First-principles data

compound  symmetry  method  result
Li3RuZn2  No. 123  r²SCAN  elastic shear modulus 19 GPa; Young's modulus of elasticity 45 GPa
NiSi3P4  No. 215  PBE  magnetization M 0.00 Bohr magnetons per atom
Pd2AlSi  No. 4  r²SCAN  formation energy -0.66 eV/atom
Li3Nd2LuSe2S4  No. 164  r²SCAN  bulk modulus B 46 GPa